First-principles data

Crystal & System & Theory & Remark & E_m of the easiest single hop [eV] & Saddle-point solution energy of the lowest-barrier hop vs. bulk Pd [eV] \\
\hline
interstitial Pd in amorphous W50Si20N30 & relaxed from the largest voids, site-averaged & DFT (r2SCAN) & this method missed its lab check; a learned potential made the glass; other atoms move most in some hops; single hops understate the barrier to diffusion & 1.46 & 1.58 \\